First-principles data

formula; case; theory; remark; result
Ru(0001) (clean surface); "reaction Al(iBu)3 → Al(iBu)2* + iBu* (Al(iBu)3 = triisobutylaluminium) at a full inhibitor layer of butanethiol (bound by BuSH → C4H9S* + ½ H2; 5.7 per nm²), 10 Pa gas pressure, 1.57 nm² cell"; transition-state theory on rev-vdW-DF2//r2SCAN+rVV10; "not checked against measurements; a surface atom is drawn up, over an unknown barrier; from a constrained structure, not a true saddle; the final products' energy is unknown; the top may be a constrained point on the way into the layer; with estimated vibrations"; "log10 of net reaction events per site per second at 150 °C, disregarding competing reactions -82.5; log10 of net reaction events per site per second at 250 °C, disregarding competing reactions -67.2; log10 of net reaction events per site per second at 350 °C, disregarding competing reactions -56.8"
Cu(111) (clean surface); "reaction AlH3(NMe3) → AlH3* + NMe3* (AlH3(NMe3) = trihydrido(trimethylamine)aluminium) at a full inhibitor layer of butanethiol (bound by BuSH → C4H9S* + ½ H2; 6.1 per nm²), 10 Pa gas pressure, 1.48 nm² cell"; transition-state theory on rev-vdW-DF2//r2SCAN+rVV10; "not checked against measurements; a by-product's leaving isn't counted; a higher saddle may lie on the way; an unconfirmed saddle; includes a rearrangement of the surface; other bonds change too; the inhibitors move aside, over an unknown barrier; with estimated vibrations"; "log10 of net reaction events per site per second at 150 °C, disregarding competing reactions -26.3; log10 of net reaction events per site per second at 250 °C, disregarding competing reactions -21.3; log10 of net reaction events per site per second at 350 °C, disregarding competing reactions -17.9"
bare TiN(100); "reaction ZrCp(NMe2)3 → Zr(C5H5)(NMe2)2* + NMe2* (ZrCp(NMe2)3 = (cyclopentadienyl)tris(dimethylamido)zirconium) at a full inhibitor layer of aniline (bound by aniline → C6H6N* + ½ H2; 4.5 per nm²), 1.78 nm² cell, gas at 10 Pa"; transition-state theory on rev-vdW-DF2//r2SCAN+rVV10; "not checked against measurements; from a constrained structure, not a true saddle; its electronic state is in doubt; the final products' energy is unknown; the inhibitors move aside, over an unknown barrier; with estimated vibrations"; "log10 of net reaction events per site per second at 150 °C, disregarding competing reactions -62.3; log10 of net reaction events per site per second at 250 °C, disregarding competing reactions -51.7; log10 of net reaction events per site per second at 350 °C, disregarding competing reactions -44.5"
amorphous HfO2 with 6.7 OH per nm²; "reaction HfCl4 → HfCl3* + Cl* at a full inhibitor layer of octylphosphonic acid (bound by OctPO3H2 + OH* → PC8H17O3* + H* + H2O; 5.0 per nm²), 1.19 nm² cell, gas at 10 Pa"; transition-state theory on r2SCAN+rVV10; "not checked against measurements; from a constrained structure, not a true saddle; one patch of a glass that a learned potential made; the final products' energy is unknown; the reference layer relaxed to a lower form; with estimated vibrations"; "log10 of net reaction events per site per second at 150 °C, disregarding competing reactions -36.4; log10 of net reaction events per site per second at 250 °C, disregarding competing reactions -29.8; log10 of net reaction events per site per second at 350 °C, disregarding competing reactions -25.2"
amorphous SiO₂ surface bearing 4.1 OH groups per nm²; "reaction O-H* + MoO2Cl2 → O-MoO2Cl* + HCl at a full inhibitor layer of (dimethylamino)dimethyl(3,3,3-trifluoropropyl)silane (bound by SiMe2(C2H4CF3)(NMe2) + H* → SiC5H10F3* + C2H7N; 2.1 per nm²), 10 Pa gas pressure, 1.45 nm² cell"; transition-state theory on optB88-vdW//r2SCAN+rVV10; "not checked against measurements; an unconfirmed saddle; one patch of a glass that a learned potential made; the slab has a lower form; with estimated vibrations"; "log10 of net reaction events per site per second at 250 °C, disregarding competing reactions -3.2; log10 of net reaction events per site per second at 400 °C, disregarding competing reactions -2.7; log10 of net reaction events per site per second at 550 °C, disregarding competing reactions -2.3"
W(110) (clean surface); "reaction PC4H11O3* → PC4H10O2* + HO* at a full inhibitor layer of butylphosphonic acid (bound by BuPO3H2 → PC4H10O3* + ½ H2; 5.4 per nm²), in-plane cell area 1.48 nm²"; transition-state theory on optB88-vdW//r2SCAN+rVV10; "r2SCAN+rVV10 missed its lab check on layers' densities and losses; an unconfirmed saddle; faster ways of decomposing weren't searched; other bonds change too; the initial surface has a lower form; the product can fall back, so it assumes a further step that takes 1 s; the products may lie far above their lowest places; with estimated vibrations"; "log10 of net reaction events per site per second at 150 °C, disregarding competing reactions 0.4; log10 of net reaction events per site per second at 250 °C, disregarding competing reactions 0.3; log10 of net reaction events per site per second at 350 °C, disregarding competing reactions 0.2; log10 of net reaction events per site per second at 450 °C, disregarding competing reactions 0.2"